First-principles data

Cu2HgO4 (space group #141), neutral Hg_Cu center, 28-atom simulation cell, with respect to the elemental phases by r²SCAN+D4 => ΔEf 1.98 eV